DFT results

According to ωB97M-V//r2SCAN+rVV10, the reaction Cd(CH3)2* → Cd vacancy + Cd(CH3)2(g) at a top Cd atom (originally bonded to 7 F) on CdF<sub>2</sub> (111) surface (1.50 nm² cell) (remark: not checked against measurements; a state may be metastable) has an etch product desorption energy of 1.00 eV.
According to r2SCAN+rVV10, the reaction Ir(acac)2* → Ir(acac)2(g) at the added Ir atom (originally bonded to 3 Ir) on Ir(111) with a single adatom (1.59 nm² cell) (remark: not checked against measurements) has an etch product desorption energy of 4.11 eV.
According to HSE06-D3(BJ)//r2SCAN+rVV10, the reaction Sc(PMe3)* + 3 F* → Sc vacancy + ScF3(PMe3)(g) at a top Sc atom (originally bonded to 5 F) on ScF<sub>3</sub>(100) at its fivefold site (1.62 nm² cell) (remark: not checked against measurements; the vacancy's form may be peculiar to r2SCAN+rVV10) has an etch product desorption energy of 6.22 eV.
According to HSE06-D3(BJ)//r2SCAN+rVV10, the reaction Mg(en)* + 2 Cl* → Mg vacancy + MgCl2(en)(g) (en = ethylenediamine) at a top Mg atom (originally bonded to 5 Cl) on MgCl2(10-14) (1.56 nm² cell) (remark: not checked against measurements) has an etch product desorption energy of 3.11 eV.
According to RPBE//r2SCAN+rVV10, the reaction ZrBr2* + 2 F* → Zr vacancy + ZrF2Br2(g) at a top Zr atom (originally bonded to 6 F) on β-ZrF<sub>4</sub> (100) surface (1.54 nm² cell) (remark: not checked against measurements; a state may be metastable) has an etch product desorption energy of -0.02 eV.
According to ωB97M-V//r2SCAN+rVV10, the reaction Zn(acac)* + F* → ZnF(acac)(g) at the added Zn atom (originally bonded to 5 F) on ZnF2(110) with one added ZnF2 unit (1.65 nm² cell) (remark: not checked against measurements) has an etch product desorption energy of 2.80 eV.
According to HSE06-D3(BJ)//r2SCAN+rVV10, the reaction Co* + 2 Cl* → Co vacancy + CoCl2(g) at a top Co atom (originally bonded to 5 Cl) on CoCl<sub>2</sub> (10-14) surface (1.49 nm² cell) (remark: not checked against measurements) has an etch product desorption energy of 3.03 eV.
At the rev-vdW-DF2//r2SCAN+rVV10 level, the reaction ZrH* + 3 F* → Zr vacancy + ZrHF3(g) at a top Zr atom (originally bonded to already come out onto the surface, 6.4 Å from its site, and has 6 F) on fluorinated m-ZrO<sub>2</sub>(-111), F areal density 18.0 × 10¹⁴ cm⁻² (in a rebuilt form of the surface, 1.33 nm² cell) (remark: not checked against measurements; includes a rearrangement of the surface; the surface has many rebuilt forms, and lower ones may exist; the surface is metastable, as it has a lower form) shows an etch product desorption energy of 1.91 eV.
According to rev-vdW-DF2//r2SCAN+rVV10, the reaction Co(acac)2* → Co(acac)2(g) at the added Co atom (originally bonded to 3 Co) on Co(0001) with a single adatom (1.31 nm² cell) (remark: not checked against measurements; a state may be metastable; another spin state is close in energy; crowded by its periodic images) has an etch product desorption energy of 2.76 eV.
At the ωB97M-V//r2SCAN+rVV10 level, the reaction Hf(NMe2)4* → Hf vacancy + Hf(NMe2)4(g) at a top Hf atom (originally bonded to 4 O and 3 Cl) on chlorinated monoclinic HfO2(-111), with 9.2 Cl per nm² (1.31 nm² cell) (remark: not checked against measurements; a state may be metastable; includes the strain of a crowded layer; may include a rearrangement of the surface) shows an etch product desorption energy of 1.04 eV.
At the HSE06-D3(BJ)//r2SCAN+rVV10 level, the reaction La(N2H4)* + 3 F* → La vacancy + LaF3(N2H4)(g) at a top La atom (originally bonded to 9 F) on LaF<sub>3</sub> (0001) surface (1.33 nm² cell) (remark: not checked against measurements) shows an etch product desorption energy of 5.89 eV.
At the RPBE//r2SCAN+rVV10 level, the reaction Mg(HCOO)2* + 2 H* (on O) → Mg vacancy holding 2 H + Mg(HCOO)2(g) at a top Mg atom (originally bonded to 5 O) on clean MgO(100) slab (1.41 nm² cell) (remark: not checked against measurements; a state may be metastable) shows an etch product desorption energy of 1.46 eV.